Task: estimate the PET-OMat-S (machine-learned potential) result for Al2NP (No. 156).
Answer: lowest zone-center optical phonon frequency (negative if imaginary) 149.1 cm^-1

Task: estimate the PBEsol result for ordered Cd0.2Zn0.8Te (No. 160).
Answer: lowest zone-center optical phonon frequency (negative if imaginary) 22.16 cm^-1

Task: estimate the PET-MAD-S 1.6 (machine-learned potential) result for TiMo3N2 (No. 44).
Answer: lowest zone-center optical phonon frequency (negative if imaginary) 157.1 cm^-1

Q: What does PET-MAD-S 1.6 (machine-learned potential) give for Ag4TiS4 (No. 121)?
A: The lowest zone-center optical phonon frequency (negative if imaginary) is 18.07 cm^-1.

Task: estimate the MACE-MPA-0 (machine-learned potential) result for NiHgAl4 (No. 166).
Answer: lowest zone-center optical phonon frequency (negative if imaginary) 76.74 cm^-1

Q: What does PET-OMat-S (machine-learned potential) give for TiMoFe2 (No. 123)?
A: The lowest zone-center optical phonon frequency (negative if imaginary) is 152.3 cm^-1.

Q: What does PBEsol give for Ga3Al2P4As (No. 8)?
A: The lowest zone-center optical phonon frequency (negative if imaginary) is 76.59 cm^-1.

Q: What does PET-MAD-S 1.6 (machine-learned potential) give for Pb2SnS2Te (No. 156)?
A: The lowest zone-center optical phonon frequency (negative if imaginary) is 29.20 cm^-1.

Task: estimate the Stillinger-Weber (force field) result for Zn5S3SeTe (No. 44).
Answer: lowest zone-center optical phonon frequency (negative if imaginary) 54.18 cm^-1

Task: estimate the PET-OMat-S (machine-learned potential) result for Ti4CoAlN2 (No. 187).
Answer: lowest zone-center optical phonon frequency (negative if imaginary) 79.85 cm^-1

Task: estimate the PET-OMAD-S (machine-learned potential) result for Ru3Rh (No. 63).
Answer: lowest zone-center optical phonon frequency (negative if imaginary) 137.7 cm^-1

Task: estimate the PET-OMat-S (machine-learned potential) result for CoAuSi2 (No. 31).
Answer: lowest zone-center optical phonon frequency (negative if imaginary) 55.18 cm^-1

Q: What does MEAM (force field) give for Fe2Co2Ni (No. 12)?
A: The lowest zone-center optical phonon frequency (negative if imaginary) is 117.8 cm^-1.

Task: estimate the PBEsol result for Cu2InGaO4 (P-3m1).
Answer: lowest zone-center optical phonon frequency (negative if imaginary) 41.26 cm^-1

Q: What does PET-OMat-S (machine-learned potential) give for IrCo6 (No. 148)?
A: The lowest zone-center optical phonon frequency (negative if imaginary) is 132.0 cm^-1.

Task: estimate the PET-MAD-S 1.6 (machine-learned potential) result for ordered Sc0.5In0.5N (No. 123).
Answer: lowest zone-center optical phonon frequency (negative if imaginary) 169.8 cm^-1